Computed values

formula; system; functional; Hirshfeld partial charge on boron [e]; net Hirshfeld charge of each methyl (CH3) ligand [e]; Hirshfeld charge on the benzyl ligand [e]
gaseous BMe2(CH2Ph); name: (benzyl)dimethylborane; ωB97X-D3(BJ); 0.20; -0.07; -0.07